Calculated properties

DFT (PBEsol) run on Hg5Mg2S5Se2 [Cm, #8] finished: onset of strong absorption (10 per μm) = 1.675 eV, reflectance at 589 nm = 27.36 %, refractive index at 589 nm = 3.008, extinction coefficient at 589 nm = 0.708, refractive index at 193 nm = 2.274, extinction coefficient at 193 nm = 1.591
DFT (PBEsol) run on CuPt2Co [P4/mmm, #123] finished: elastic constant C12 = 122.1 GPa, elastic constant C13 = 190.7 GPa, elastic constant C33 = 301.6 GPa, elastic constant C44 = 125.5 GPa, largest spin moment on one atom = 1.928 μB, Poisson's ratio (Hill average) = 0.312